Simulation summary

optB88-vdW//rev-vdW-DF2 predicts that the surface reaction Si3H8* + F* ⟶ SiH3SiH2SiH2* + HF* over Si-terminated TaSi2(10-12) with 15.7 nm⁻² of preadsorbed F (surface cell area 1.53 nm²) (remark: the same calculation in rev-vdW-DF2 missed its lab check on clean surfaces' barriers; the surface itself rearranges; the layer rearranges into a lower form than its reference; an adsorbed state may be short-lived; it may split as it lands; the layer rearranges into a higher form than its reference, and a lower one may exist; the layer has a lower arrangement that the search missed; the barrier may be far too high, as the path may not begin at the reactant's lowest pose; the search may have missed a lower arrangement of the layer; may include a further rebuilding of the surface) has an ETS − EIS, with the reactants adsorbed separately as the initial state of 3.59 eV.